Crystal	Space group	Functional	Result	experiment
monoclinic AgIrLa₂	P2₁/m	PET-OMat-S (machine-learned potential)	Voigt–Reuss–Hill shear modulus 16.13 GPa; VRH Young's modulus 43.81 GPa; Poisson's ratio (Voigt–Reuss–Hill average) 0.358; aggregate compressional wave velocity VP 2.875 km/s; shear sound speed (polycrystalline) 1.353 km/s; Debye temperature (elastic) 150.7 K	-
rhombohedral Zn₄CdSeTe₄	R3m	Stillinger-Weber (force field)	Voigt–Reuss–Hill shear modulus 22.00 GPa; VRH Young's modulus 58.06 GPa; C11 81.56 GPa; C12 38.51 GPa; C13 37.54 GPa; C33 92.60 GPa	-
tetragonal SnCaS₂	P4/mmm	DFT-PBEsol	Voigt–Reuss–Hill shear modulus 33.17 GPa; VRH Young's modulus 84.39 GPa; C11 108.4 GPa; C12 56.07 GPa; C13 20.11 GPa; C33 146.5 GPa	-
rhombohedral AlGa₃InAs₅	R3m	DFT-PBEsol	Voigt–Reuss–Hill shear modulus 37.27 GPa; VRH Young's modulus 94.03 GPa; C11 120.9 GPa; C12 40.94 GPa; C13 33.74 GPa; C33 133.3 GPa	-
AlPO4	I-4	DFT-r2SCAN	Voigt–Reuss–Hill shear modulus 23.97 GPa; VRH Young's modulus 54.08 GPa; C11 72.62 GPa; C12 -26.62 GPa; C13 17.77 GPa	AlPO4 (berlinite, P3121): shear modulus 33 GPa (298 K, isotropic average, constant electric field)
MgZrSb	P4/nmm	PET-OMAD-S (machine-learned potential)	Voigt–Reuss–Hill shear modulus 30.97 GPa; VRH Young's modulus 80.85 GPa; C11 93.01 GPa; C12 59.86 GPa; C13 42.44 GPa; C33 153.3 GPa	-
tetragonal ordered LaAs₀.₅Sb₀.₅	P4/mmm	PET-OMat-S (machine-learned potential)	Voigt–Reuss–Hill shear modulus 30.50 GPa; VRH Young's modulus 77.17 GPa; C11 93.83 GPa; C12 53.26 GPa; C13 17.06 GPa; C33 130.9 GPa	-
hexagonal InZr₄SiC₂	P-6m2	SevenNet-0 (machine-learned potential)	Voigt–Reuss–Hill shear modulus 49.37 GPa; VRH Young's modulus 131.9 GPa; C11 196.2 GPa; C12 101.6 GPa; C13 105.0 GPa; C33 186.4 GPa	-
cubic Er₃CdN	Pm-3m	MACE-MPA-0 (machine-learned potential)	Voigt–Reuss–Hill shear modulus 55.77 GPa; VRH Young's modulus 138.4 GPa; C11 151.2 GPa; C12 58.10 GPa; C44 62.94 GPa; Poisson's ratio (Voigt–Reuss–Hill average) 0.241	-
hexagonal CuRbSe	P-6m2	DFT-PBEsol	Voigt–Reuss–Hill shear modulus 23.15 GPa; VRH Young's modulus 57.94 GPa; C11 96.31 GPa; C12 38.09 GPa; C13 12.98 GPa; C33 53.59 GPa	-
tetragonal AgSrSeCl	P4/nmm	PET-OMAD-S (machine-learned potential)	Voigt–Reuss–Hill shear modulus 18.95 GPa; VRH Young's modulus 49.70 GPa; C11 77.01 GPa; C12 30.72 GPa; C13 33.08 GPa; C33 53.55 GPa	-
cubic titanium orthosilicate	F-43m	rigid-ion Morse (force field)	Voigt–Reuss–Hill shear modulus 34.39 GPa; VRH Young's modulus 93.33 GPa; C11 132.7 GPa; C12 96.49 GPa; C44 52.79 GPa; Poisson's ratio (Voigt–Reuss–Hill average) 0.357	-
NbIrCuAl	F-43m	PET-OMat-S (machine-learned potential)	Voigt–Reuss–Hill shear modulus 34.64 GPa; VRH Young's modulus 98.03 GPa; C11 204.8 GPa; C12 185.8 GPa; C44 75.75 GPa; Poisson's ratio (Voigt–Reuss–Hill average) 0.415	-
AgCuAl2S4	I-42m	PET-OMAD-S (machine-learned potential)	Voigt–Reuss–Hill shear modulus 25.95 GPa; VRH Young's modulus 70.26 GPa; C11 101.9 GPa; C12 71.31 GPa; C13 68.04 GPa; C33 101.7 GPa	-
rhombohedral zinc metasilicate	R3c	rigid-ion Morse (force field)	Voigt–Reuss–Hill shear modulus 75.08 GPa; VRH Young's modulus 199.0 GPa; C11 406.6 GPa; C12 166.8 GPa; C13 73.55 GPa; C33 309.6 GPa	-
Sn5CdSe6	C2/m	DFT-PBEsol	Voigt–Reuss–Hill shear modulus 24.75 GPa; VRH Young's modulus 64.71 GPa; Poisson's ratio (Voigt–Reuss–Hill average) 0.307; aggregate compressional wave velocity VP 3.746 km/s; shear sound speed (polycrystalline) 1.976 km/s; Debye temperature (elastic) 222.7 K	-